WC gives Au3Li2NaC6 (R32) (remark: doubtful: it includes the strain energy of another functional's geometry) an energy of mixing ΔE_mix (reference states: LiAuC2 and NaAuC2, both in space group P-6m2) of 1.765 meV atom⁻¹.